Computed values

| Formula | System | Method | Remark | eQV_zz/h (⁶⁷Zn) [MHz] |
|---|---|---|---|---|
| ZnO | Pt substitutional on Zn, charge -1, spin 1/2, about Cs symmetry, nucleus: Zn with 4 O at 1.98 to 1.99 Å, 2.85 Å from the atom with the most spin, mean of 2 alike | PBEsol on HSE06 geometries | the sign means little, as η is near 1 | 6.04 |